Compound, System, Theory, Remark, Smallest-magnitude principal value of the ²⁹Si hyperfine tensor [MHz], Median-magnitude eigenvalue of A(²⁹Si) [MHz], ²⁹Si A-tensor eigenvalue of greatest magnitude [MHz]
3C-SiC, "W dopant on a Si site, 3C polytype, charge 0, spin 1, about Td symmetry, nucleus: Si with 4 C at 1.88 to 1.89 Å, 5.35 Å from the atom with the most spin, mean of 12 alike", HSE06, the isotropic part lacks core polarization, -1.04, -1.05, -1.32
Si-I, "Sn–Ni defect pair (Sn_Si–Niᵢ), charge +1, spin 1/2, about Cs symmetry, nucleus: Si with 4 Si at 2.36 Å, 5.9 Å from the atom with the most spin, mean of 2 alike", HSE06, sensitive to the k-mesh; the isotropic part lacks core polarization, -3.99, -4.31, -10.6